the YNbPd (110) surface [I4mm] (film 6.8 angstroms in thickness) was studied in DFT (PBEsol), where its surface formation energy equals 1.3 J/m2.
Within SevenNet-0 (machine-learned potential), the WAlN2 (11-20) surface [P3m1] (film 6.0 angstroms in thickness) is found to have a surface formation energy of 1.0 J/m2.
Within DFT (PBEsol), the scheelite-type PWO (001) surface [I41/a] (film 6.0 angstroms in thickness) is found to have a surface formation energy of 0.3 J/m2.
A (100)-oriented surface of yttrium tantalate (YTaO4) [I-4m2] (film 4.0 angstroms in thickness) was studied in DFT (PBEsol) (remark: doubtful: it includes the strain energy of another functional's geometry), where its surface formation energy equals 0.6 J/m2.
Within PBE+D3, the Al2Cu (010) surface [Cmcm] (film 11.7 angstroms in thickness) (remark: doubtful: it includes the strain energy of another functional's geometry) is found to have a surface formation energy of 1.6 J/m2.
The (111) surface of W [Im-3m] (7.3 Å film) was studied in MACE-MPA-0 (machine-learned potential), where its surface formation energy equals 3.9 J/m2. In experiments on W (Im-3m), the mean surface energy is 2.8 J/m² (crystal-vapor).
Within PET-OMat-S (machine-learned potential), the (001) surface of Fe [Fm-3m] (20.5 Å film) is found to have a surface formation energy of 2.6 J/m2. In the lab, Fe (Im-3m) shows a mean surface energy of 2.1 J/m² (generally measured just below the melting point).
Within SevenNet-0 (machine-learned potential), the (010) surface of CdZnSe2 [Cm] (4.1 Å film) is found to have a surface formation energy of 0.2 J/m2.
The (0001) surface of β-MoSi2 [P6222] (11.0 Å film) was studied in r2SCAN meta-GGA (remark: doubtful: it includes the strain energy of another functional's geometry), where its surface formation energy equals 2.1 J/m2.
The (11-20) surface of Ga2AsBi [R3m] (10.5 Å film) was studied in DFT (PBE) (remark: doubtful: it includes the strain energy of another functional's geometry), where its surface formation energy equals 0.3 J/m2.
Within PET-OMat-S (machine-learned potential), the CoNiSi2 (001) surface [P21] (film 13.3 angstroms in thickness) is found to have a surface formation energy of 1.1 J/m2.
the TiRuGe (001) surface [P4/nmm] (film 18.2 angstroms in thickness) was studied in DFT (PBE) (remark: doubtful: it includes the strain energy of another functional's geometry), where its surface formation energy equals 0.9 J/m2.
The (010) surface of Ti2SiGe [C2/m] (5.5 Å film) was studied in DFT (PBE) (remark: doubtful: it includes the strain energy of another functional's geometry), where its surface formation energy equals 1.5 J/m2.
the InGaPAs (010) surface [Cm] (film 6.2 angstroms in thickness) was studied in PET-OMat-S+D3(BJ) (machine-learned potential), where its surface formation energy equals 0.7 J/m2.
The (001) surface of β-SbO2 [C2/c] (14.3 Å film) was studied in r2SCAN meta-GGA, where its surface formation energy equals 1.8 J/m2.
Within DFT-LDA, the (11-20) surface of TlBiSeTe [R3m] (6.5 Å film) is found to have a surface formation energy of 0.6 J/m2.
Within DFT (PBEsol), the (100) surface of SrHfO3 [Pnma] (5.8 Å film) is found to have a surface formation energy of 1.2 J/m2.
Within PBEsol+D3(BJ), a (11-20)-oriented surface of zinc sulphide (ZnS) [R3m] (film 3.8 angstroms in thickness) (remark: doubtful: it includes the strain energy of another functional's geometry) is found to have a surface formation energy of 0.7 J/m2.
the NiPdGe2 (100) surface [Pmn21] (film 3.5 angstroms in thickness) was studied in optB86b-vdW (remark: doubtful: it includes the strain energy of another functional's geometry), where its surface formation energy equals 1.3 J/m2.
the Mo3CrN4 (10-10) surface [P-3m1] (film 12.3 angstroms in thickness) was studied in r2SCAN meta-GGA (remark: doubtful), where its surface formation energy equals 2.2 J/m2.
Within optB88-vdW, the Zn2Al3 (001) surface [Immm] (film 14.1 angstroms in thickness) (remark: doubtful: it includes the strain energy of another functional's geometry) is found to have a surface formation energy of 0.8 J/m2.
Within PET-OMAD-S (machine-learned potential), the CoWP (100) surface [Pnma] (film 11.6 angstroms in thickness) is found to have a surface formation energy of 3.0 J/m2.
Within DFT-LDA, the CoPt (11-20) surface [R-3m] (film 5.3 angstroms in thickness) is found to have a surface formation energy of 2.6 J/m2.
Within SCAN, the RuAl2 (110) surface [I4/mmm] (film 8.8 angstroms in thickness) (remark: doubtful: it includes the strain energy of another functional's geometry) is found to have a surface formation energy of 2.1 J/m2.